Calculated properties

When CrVO3 [R3c] is calculated with r2SCAN+U, the ε_misfit on SrTiO3(111) (best match with symmetry retained) is 4 %.